First-principles data

At the DFT-r2SCAN level, ZnIn2TiO6 (R3) shows an energy separation between the two highest valence bands of 0.00 eV.
According to r2SCAN+U shifted to the HSE06 gap, K2NaMnO4 (Fddd) has a refractive index along the a axis at 589 nm of 1.81, a b-axis refractive index at 589 nm of 1.83 and a refractive index nc at 589 nm of 1.81.
According to DFT-r2SCAN, Ti3Fe2Rh (P4/mmm) has an imaginary dielectric function ε2 (interband only) at 0.5 eV of 40, an imaginary dielectric function ε2 (interband only) at 0.75 eV of 38, an imaginary dielectric function ε2 (interband only) at 1 eV of 38, an imaginary dielectric function ε2 (interband only) at 1.25 eV of 28, an imaginary dielectric function ε2 (interband only) at 1.5 eV of 29 and an imaginary dielectric function ε2 (interband only) at 2 eV of 22.
At the DFT-r2SCAN level, SrCu4In2 (I4/mcm) shows a reflectivity at 450 nm of 54 %, a reflectivity at 550 nm of 55 %, a reflectivity at 633 nm of 49 % and a reflectivity at 650 nm of 50 %.
At the r2SCAN+U level, SrNi(SO4)2 (R-3) shows an atomic volume of 11.6 Å3/atom.
According to DFT-r2SCAN, Pd3PtAu (P2_1/c) has a size of the spin moment per palladium atom with spin-orbit interaction included of 0.00 μ_B, a size of the spin moment per platinum atom with spin-orbit interaction included of 0.00 μ_B and a net μ_spin (SOC) of 0.00 μB per formula unit.
At the DFT-r2SCAN level, Rh2NiGe (Fm-3m) shows an atomic volume of 13.0 Å3/atom.
At the DFT-r2SCAN level, CaLaPtCu (Amm2) shows an optical absorption per unit volume of a small spherical particle in water between 400 and 700 nm of 22 μm²/μm³ and an optical absorption per unit volume of a small spherical particle in water between 700 and 1350 nm of 7.5 μm²/μm³.
At the DFT-r2SCAN level, Au8In2Ge (Immm) shows a Vzz(In) of -6.84 ×10²¹ V/m², an EFG asymmetry parameter η at the In site of 0.34, a modulus of the indium nuclear quadrupole coupling e²Qq/h of 128 MHz, an In NQR frequency ν_NQR (highest line) of 21.1 MHz, a Vzz(Ge) of 5.19 ×10²¹ V/m² and an EFG asymmetry parameter η at the Ge site of 0.05.
According to r2SCAN+U, YFe2O4 (P-1) has an average QTAIM charge of Y of 2.23 e, an average QTAIM charge of Fe of 1.65 e and an average QTAIM charge of O of -1.38 e.
According to DFT-r2SCAN, Y4PtCu3 (Pmm2) has a reflectivity at 450 nm of 43 %, a reflectivity at 550 nm of 53 %, a reflectivity at 633 nm of 62 % and a reflectivity at 650 nm of 63 %.
At the DFT-r2SCAN level, Pt3AuSn6 (R-3m) shows an atomic volume of 22.3 Å3/atom.
According to r2SCAN+rVV10, Ca6Te5Se (C2/m) has an energy separation between the two highest valence bands of 0.00 eV.
At the DFT-r2SCAN level, PtCuZn3 (C2/c) shows a bare intraband plasma frequency ħω_p of 6.92 eV, a minimum unscreened plasma energy over polarizations of 6.26 eV, an energy of the lowest-lying plasmon of 15.11 eV, a plasmonic quality factor −ε1/ε2 at 633 nm of 1.0, a solar absorptance of an opaque sample of 27 % and a daylight transmittance of a 10 nm film of 34 %.
According to r2SCAN+rVV10, SnAs2 (Pa-3) has a nearest-neighbour spacing d(As–As) of 2.39 Å and a distance between the nearest tin and arsenic atoms of 2.78 Å.
According to DFT-r2SCAN, RuSi4P4 (P1) has an elastic constant C45 of 12.1 GPa, an elastic constant C46 of -15.4 GPa and an elastic constant C56 of -3.5 GPa.